First-principles data

HSEsol gives ordered Sc0.375In0.25Al0.375N (space group Cm) (Cm site ordering, fraction of unlike pairs = 67%) (remark: doubtful: it includes the strain energy of another functional's geometry) a total energy with respect to the C2/m configuration with 33% unlike-atom pairs of 45.82 meV/atom. rev-vdW-DF2 predicts that ordered Hf0.5Zr0.5S2 (space group P1) (remark: doubtful: it relaxed to a cell whose proportions differ from the given one's by over 8%) has a total energy with respect to the C2/m configuration with 33% unlike-atom pairs of 0.199 meV/atom.